When the gas-phase DEA channel Ga(CF$_3$) + e⁻ → Ga⁻ + CF$_3$ is calculated with PBE0-D3(BJ)//ωB97X-D3(BJ) (remark: not checked against measurements; an atom's spin-orbit lowering may be too small), the thermodynamic threshold energy at 0 K is 2.30 eV.

When the loss of H⁻ from CHF$_2$Cl on gas-phase electron attachment to leave neutral CF$_2$Cl is calculated with B2GP-PLYP-D3(BJ)//ωB97X-D3(BJ) (remark: not checked against measurements), the thermodynamic threshold energy at 0 K is 3.70 eV.

We ran r²SCAN-D4//ωB97X-D3(BJ) on the dissociative attachment of a free electron to CuCl(PF$_3$) (gas phase, products Cu(PF$_3$)⁻ and Cl) (remark: not checked against measurements) and found that its thermodynamic threshold energy at 0 K is 3.66 eV.

We ran ωB97M-V//ωB97X-D3(BJ) on the gas-phase dissociative electron attachment e⁻ + Co(CO)(NO)(SMe2) → Co(NO)(SMe2)⁻ + CO (remark: not checked against measurements; spin-contaminated) and found that its thermodynamic threshold energy at 0 K is 1.24 eV.

When the gas-phase dissociative ionization e⁻ + C2F5 → CF3CF⁺ + F + 2 e⁻ (parent molecule: pentafluoroethyl radical) is calculated with ωB97M-V//ωB97X-D3(BJ) (remark: not checked against measurements), the thermodynamic threshold energy at 0 K is 15.09 eV.

We ran B2GP-PLYP-D3(BJ)//ωB97X-D3(BJ) on the GaCl(OCH$_2$CF$_3$)⁺ (rearranged) + Cl + 2e⁻ channel in the electron ionization of gas-phase GaCl$_2$(OCH$_2$CF$_3$) (remark: not checked against measurements) and found that its thermodynamic threshold energy at 0 K is 11.75 eV.

We ran PBE0-D3(BJ)//ωB97X-D3(BJ) on the SiF$_3$(NH$_3$) + F⁺ + 2e⁻ channel in the electron ionization of gas-phase SiF$_4$(NH$_3$) (remark: not checked against measurements) and found that its thermodynamic threshold energy at 0 K is 24.02 eV.

When electron-impact cracking of GeH(NH$_2$)$_3$ gas to GeH(NH$_2$)$_2$⁺ + NH$_2$ + 2e⁻ is calculated with B2GP-PLYP-D3(BJ)//ωB97X-D3(BJ) (remark: not checked against measurements), the thermodynamic threshold energy at 0 K is 9.92 eV.